When Rh substituting for Sn in A15 V3Sn (space group Pm-3n) (25% Rh) is calculated with GGA-PBEsol, the density of states within about 0.4 eV of the Fermi energy is 1.253 states/eV per atom.

When a neutral native strontium interstitial in ScSrSb (space group #129) (24 atoms per supercell) is calculated with HSE, the density of states within about 0.4 eV of the Fermi energy is 0.597 states/eV per atom.

When a neutral Y interstitial in Y2CuSe (space group P21/m) (32-atom cell) is calculated with GGA-PBEsol, the density of states within about 0.4 eV of the Fermi energy is 0.633 states/eV per atom.

When substitutional cadmium on the magnesium site in Zn2HfMg (space group #225) (1/8 substitution) is calculated with r²SCAN, the density of states within about 0.4 eV of the Fermi energy is 0.305 states/eV per atom.

When InAu4Sc5 (space group #123) is calculated with vdW-DF3-opt1, the density of states within about 0.4 eV of the Fermi energy is 0.857 states/eV per atom.

When substitutional copper on the cobalt site (site 2 of 2) in PdCo3 (space group #139) (doped with 6.67% copper) is calculated with GGA-PBEsol, the density of states within about 0.4 eV of the Fermi energy is 1.050 states/eV per atom, the spin polarisation in the vicinity of the Fermi level is -67.42 %, the net μ_spin per cell is 25.98 Bohr magnetons and the highest spin magnetic moment among all atomic sites is 1.800 Bohr magnetons.

We ran r²SCAN on GaIn3Co8Fe4 (space group #221) and found that its density of states within about 0.4 eV of the Fermi energy is 0.619 states/eV per atom, its spin polarisation in the vicinity of the Fermi level is -40.17 %, its highest spin magnetic moment among all atomic sites is 3.079 Bohr magnetons and its alloy formation enthalpy from the Fm-3m parent compounds FeCo2Ga and FeCo2In is 7.112 meV atom⁻¹.

When substitutional gold on the aluminum site in AlTa4C3 MAX phase (doped with 25% gold) is calculated with r²SCAN, the density of states within about 0.4 eV of the Fermi energy is 0.311 states/eV per atom.

When a neutral zirconium-on-hafnium antisite defect (next to 4 C and 2 N) in ZrHf5C3N3 (space group #38) (24 atoms per supercell) is calculated with optB88-vdW, the density of states within about 0.4 eV of the Fermi energy is 0.222 states/eV per atom.

When Ti2CrRh (space group P4/mmm) is calculated with r2SCAN+rVV10, the density of states within about 0.4 eV of the Fermi energy is 0.772 states/eV per atom.

We ran r²SCAN on the neutral ruthenium vacancy in Ru2CeP2 (space group #139) (25 atoms per supercell) and found that its density of states within about 0.4 eV of the Fermi energy is 1.038 states/eV per atom.

When substitutional zinc on the indium site (site 3 of 5) in AlIn5N5As (space group #1) (1/10 substitution) is calculated with GGA-PBEsol, the density of states within about 0.4 eV of the Fermi energy is 0.055 states/eV per atom.

When substitutional titanium on the niobium site in W2NbTa (space group #216) (1/8 substitution) is calculated with HSE, the density of states within about 0.4 eV of the Fermi energy is 0.638 states/eV per atom.

We ran r²SCAN on Ge substituting for Al in ScAl2Si (space group P4/mmm) (1 in 16) and found that its density of states within about 0.4 eV of the Fermi energy is 0.369 states/eV per atom.

When Ni6TiSiGe3 (space group P-6m2) is calculated with vdW-DF-C09, the density of states within about 0.4 eV of the Fermi energy is 0.596 states/eV per atom.

We ran HSEsol on substitutional gadolinium on the yttrium site in Ga2ScY2 (space group #127) (1/12 substitution) and found that its density of states within about 0.4 eV of the Fermi energy is 0.671 states/eV per atom, its spin polarisation in the vicinity of the Fermi level is -2.21 %, its net μ_spin per cell is 7.214 Bohr magnetons and its highest spin magnetic moment among all atomic sites is 7.198 Bohr magnetons.

When the neutral molybdenum vacancy (site 2 of 2) in Mo4Hf2CN5 (space group #5) (36 atoms per supercell) is calculated with HISS, the density of states within about 0.4 eV of the Fermi energy is 0.237 states/eV per atom.

When Cu substituting for Pt in Mg6PtGa2 (space group P-62m) (16.7% Cu) is calculated with r²SCAN, the density of states within about 0.4 eV of the Fermi energy is 0.331 states/eV per atom.

When substitutional antimony on the tin site (site 1 of 2) in Sn5La8P (space group #82) (1/10 substitution) is calculated with GGA-PBEsol, the density of states within about 0.4 eV of the Fermi energy is 0.750 states/eV per atom.

We ran r2SCAN+SOC on the neutral palladium vacancy in PdYBa2O6 (space group #225) (40 atoms per supercell) and found that its density of states within about 0.4 eV of the Fermi energy is 0.917 states/eV per atom.

We ran LAK on W3TaS2Se6 (space group #156) and found that its density of states within about 0.4 eV of the Fermi energy is 0.184 states/eV per atom.

We ran HSE on Al3NiCuIrY3 (space group #174) and found that its density of states within about 0.4 eV of the Fermi energy is 0.612 states/eV per atom.

We ran r²SCAN on the neutral oxygen interstitial in MoW3TaN5 (space group #156) (40 atoms per supercell) and found that its density of states within about 0.4 eV of the Fermi energy is 0.420 states/eV per atom.

When Zr8N2O (space group #12) is calculated with GGA-PBEsol, the density of states within about 0.4 eV of the Fermi energy is 0.628 states/eV per atom.